At the r2SCAN+rVV10 level, SiMe3(NMe2) adsorbed on α-cristobalite SiO2(101) with 4.9 F per nm² (coverage 0.61 per nm², intact) (remark: not checked against measurements) shows an adsorption energy (negative if bound) of -0.58 eV.

At the vdW-DF2 level, AlMe2Cl on clean Al(111) (intact molecule, surface coverage 0.91 nm^-2) (remark: the same calculation in r2SCAN+rVV10 missed its lab check; counts from the monomer, though the vapour can be largely dimers) shows an adsorption energy (negative if bound) of -0.60 eV.

According to RPA@PBEsol//r2SCAN+rVV10, SiMe3(OMe) adsorbed on bare Ge(100), with buckled dimers (p(2×2)) (intact molecule, surface coverage 0.78 nm^-2) (remark: not checked against measurements) has an adsorption energy (negative if bound) of -0.84 eV.

At the vdW-DF2 level, 2,2,6,6-tetramethyl-3,5-heptanedione (enol) adsorbed on bare Ru(0001) (coverage 0.63 per nm², intact) (remark: the same calculation in r2SCAN+rVV10 missed its lab check) shows an adsorption energy (negative if bound) of -0.65 eV.

According to optB88-vdW//rev-vdW-DF2, SiH3F on Si-terminated hexagonal MoSi2(10-11) (remark: the same calculation in rev-vdW-DF2 missed its lab check) has an adsorption energy (negative if bound) of -0.31 eV and a formation energy (against HF(g), SiH4(g) and H2(g)) of -1.47 eV.

At the RPBE//rev-vdW-DF2 level, adsorbed NO on W(110) (remark: the same calculation in rev-vdW-DF2 missed its lab check; some starts fell apart, so it may be short-lived) shows an adsorption energy (negative if bound) of -3.01 eV and a formation energy (against NH3(g), H2O(g) and H2(g)) of 1.09 eV.

According to r2SCAN+rVV10, iPrCpH adsorbed on bare Cu(111) (intact molecule, surface coverage 1.14 nm^-2) (remark: this method missed its lab check) has an adsorption energy (negative if bound) of -1.14 eV.

According to vdW-DF2, iPrOH adsorbed on bare Ir(111) (intact molecule, surface coverage 0.98 nm^-2) (remark: the same calculation in r2SCAN+rVV10 missed its lab check) has an adsorption energy (negative if bound) of -0.60 eV.

According to RPBE-D3//r2SCAN+rVV10, MoO2Cl2 on free-standing monolayer MoS2 with 1/16 of the top-layer S atoms removed (intact molecule, surface coverage 0.72 nm^-2) (remark: not checked against measurements; at best metastable, as a reacted form is lower in r2SCAN+rVV10) has an adsorption energy (negative if bound) of -0.57 eV.

According to rev-vdW-DF2//r2SCAN+rVV10, MgCp2 adsorbed on Si0.5Ge0.5(100)-(2×1), with one Cl on each dimer atom (intact molecule, surface coverage 0.82 nm^-2) (remark: not checked against measurements; one random arrangement of the alloy; at best metastable, as a reacted form is lower in r2SCAN+rVV10) has an adsorption energy (negative if bound) of -0.43 eV.

According to RPA@PBEsol//r2SCAN+rVV10, HfCl4 adsorbed on OH-terminated amorphous HfO2 (6.7 OH nm⁻²) (intact molecule, surface coverage 0.84 nm^-2) (remark: not checked against measurements; one small patch, and a learned potential made the glass) has an adsorption energy (negative if bound) of -2.64 eV.

At the rev-vdW-DF2//r2SCAN+rVV10 level, NH3 adsorbed on an amorphous Si3N4 surface carrying 4.3 F and 4.3 NH per nm² (intact molecule, surface coverage 0.86 nm^-2) (remark: not checked against measurements; one small patch, and a learned potential made the glass; the surface is metastable, as it has a lower form) shows an adsorption energy (negative if bound) of -0.75 eV.

At the rev-vdW-DF2//r2SCAN+rVV10 level, N2-adsorbed hydroxylated α-Al2O3 (0001) surface, 15.3 bridging OH groups/nm² (intact molecule, surface coverage 0.73 nm^-2) (remark: not checked against measurements) shows an adsorption energy (negative if bound) of -0.13 eV.

At the rev-vdW-DF2//r2SCAN+rVV10 level, Sn(NMe2)4 adsorbed on bare amorphous InGaZnO4 (intact molecule, surface coverage 0.86 nm^-2) (remark: not checked against measurements; one small patch, and a learned potential made the glass) shows an adsorption energy (negative if bound) of -3.27 eV.

At the optB88-vdW//rev-vdW-DF2 level, SiH3F adsorbed on Si-terminated MnP-type RhSi(011) (axes b < a < c) (remark: the same calculation in rev-vdW-DF2 missed its lab check; some starts fell apart, so it may be short-lived) shows an adsorption energy (negative if bound) of -0.58 eV and a formation energy (against HF(g), SiH4(g) and H2(g)) of -1.74 eV.

At the ωB97M-V//r2SCAN+rVV10 level, SiH3(NEt2) adsorbed on Si(100)-(2×1), with one OH and one H on each dimer, and every OH on the same side of the row (intact molecule, surface coverage 0.85 nm^-2) (remark: not checked against measurements) shows an adsorption energy (negative if bound) of -0.68 eV.

At the r2SCAN+rVV10 level, AlMe2Cl on clean Ti(0001) (intact molecule, surface coverage 0.84 nm^-2) (remark: this method missed its lab check; the slab's magnetism is unchecked; the slab's magnetism is probably much exaggerated; counts from the monomer, though the vapour can be largely dimers; at best metastable, as a reacted form is lower in r2SCAN+rVV10) shows an adsorption energy (negative if bound) of -2.27 eV.

According to rev-vdW-DF2//r2SCAN+rVV10, adsorbed CO on hydroxylated bixbyite-type Y2O3(111), 3.1 bridging OH/nm² (intact molecule, surface coverage 0.52 nm^-2) (remark: not checked against measurements) has an adsorption energy (negative if bound) of -0.37 eV.

At the RPBE-D3//r2SCAN+rVV10 level, HF on amorphous Si2N2O with 1.7 NH2/nm², 3.4 OH/nm² and 3.4 NH/nm² (intact molecule, surface coverage 0.85 nm^-2) (remark: not checked against measurements; one small patch, and a learned potential made the glass; the surface is metastable, as it has a lower form) shows an adsorption energy (negative if bound) of -0.73 eV.

According to HSE06-D3//r2SCAN+rVV10, H2S adsorbed on fluorinated hexagonal La2O3(0001), with 15.0 F per nm² (intact molecule, surface coverage 0.83 nm^-2) (remark: not checked against measurements; one of several forms of this termination; the surface is metastable, as it has a lower form) has an adsorption energy (negative if bound) of -0.55 eV.

At the rev-vdW-DF2//r2SCAN+rVV10 level, acetylacetone (enol) adsorbed on hydroxylated bixbyite In2O3(111), with 3.4 bridging OH per nm² (intact molecule, surface coverage 0.56 nm^-2) (remark: not checked against measurements; at best metastable, as a reacted form is lower in r2SCAN+rVV10; a bond of the surface opens) shows an adsorption energy (negative if bound) of -0.76 eV.

At the rev-vdW-DF2//r2SCAN+rVV10 level, AlCl3 adsorption on GaN(10-10) bearing Ga–NH2 and N–H terminations, one per top atom (intact molecule, surface coverage 1.01 nm^-2) (remark: not checked against measurements; counts from the monomer, though the vapour can be largely dimers) shows an adsorption energy (negative if bound) of -2.50 eV.

According to RPBE//rev-vdW-DF2, atomic Br adsorbate/tetragonal WSi2(112) (Si-terminated) (remark: the same calculation in rev-vdW-DF2 missed its lab check) has an adsorption energy (negative if bound) of -2.93 eV and a formation energy (against HBr(g) and H2(g)) of -1.33 eV.

At the optB88-vdW//rev-vdW-DF2 level, Al(C2H5)3 adsorbed on Al/Sc-terminated Al3Sc(111) precovered with 16.4 Al per nm² (1.16 nm² cell) (remark: the same calculation in rev-vdW-DF2 missed its lab check on clean surfaces; the surface itself rearranges; an adsorbed state may be short-lived) shows an adsorption energy (negative if bound) of -1.59 eV and a change in adsorption energy from the clean surface (positive if weaker) of -0.10 eV.

At the r2SCAN+rVV10//rev-vdW-DF2 level, MoOCl adsorbed on the Mo/N-terminated (001) surface of β-Mo2N (remark: the same calculation in rev-vdW-DF2 missed its lab check) shows an adsorption energy (negative if bound) of -5.95 eV and a formation energy (against Mo(s), HCl(g), H2O(g) and H2(g)) of -2.68 eV.

At the rev-vdW-DF2 level, CH2CNH adspecies on the Si-terminated (011) surface of IrSi (cell axes b < a < c) (remark: this method missed its lab check) shows an adsorption energy (negative if bound) of -2.52 eV and a formation energy (against CH4(g), NH3(g) and H2(g)) of 1.78 eV.

According to ωB97M-V//r2SCAN+rVV10, SiH3(NiPr2) on the rutile SnO2(110) facet, hydroxylated with 4.7 terminal and 4.7 bridging OH per nm² (intact molecule, surface coverage 0.78 nm^-2) (remark: not checked against measurements; depends on the slab's thickness; at best metastable, as a reacted form is lower in r2SCAN+rVV10) has an adsorption energy (negative if bound) of -0.67 eV.

At the optB88-vdW//rev-vdW-DF2 level, MoO2Cl2 adsorbed on Cl-precovered Mo(110) with 8.0 Cl atoms per nm² (supercell area of 1.12 nm²) (remark: the same calculation in rev-vdW-DF2 missed its lab check on clean surfaces; the layer rearranges into a higher form than its reference, and a lower one may exist) shows an adsorption energy (negative if bound) of -1.38 eV.

At the ωB97M-V//r2SCAN+rVV10 level, HNMe2 adsorbed on fluorinated β-Ga2O3(010), with 2.9 terminal F and 8.7 bridging F per nm² (intact molecule, surface coverage 0.73 nm^-2) (remark: not checked against measurements; the surface is metastable, as it has a lower form) shows an adsorption energy (negative if bound) of -2.27 eV.

According to RPBE-D3//r2SCAN+rVV10, HfCl4 on fluorinated wurtzite ZnO(0001) (5.6 bridging F/nm²) (intact molecule, surface coverage 0.92 nm^-2) (remark: not checked against measurements; the slab has an unscreened polarization field; a bond of the surface opens) has an adsorption energy (negative if bound) of -2.45 eV.

According to r2SCAN+rVV10, SiMe3(OMe) adsorbed on TiN(111), with a full layer of NH in the places of the next N (coverage 1.08 per nm², intact) (remark: not checked against measurements; an idealized termination) has an adsorption energy (negative if bound) of -0.54 eV.

According to rev-vdW-DF2, SiCl3F adsorbed on Si-terminated Mo3Si(110) (remark: this method missed its lab check) has an adsorption energy (negative if bound) of -0.41 eV and a formation energy (against HF(g), SiH4(g), HCl(g) and H2(g)) of -4.05 eV.